DFT results

With r²SCAN+rVV10, we obtain for the silver scandium selenide AgScSe2 (R-3m, No. 166) a crystal density of 5.95 g cm⁻³, a ΔE vs. competing phases of 38 meV atom⁻¹ and an energy of cohesion of 4.44 eV per atom. In the lab, AgScSe2 (orthorhombic, AgErSe2 type, P212121) shows a density of 5.33 g/cm³ (X-ray density).

With r²SCAN, we obtain for intermetallic Pd2Cu3 (C2/m, No. 12) an electron-phonon resistivity at 300 K of 2.8 micro-ohm cm.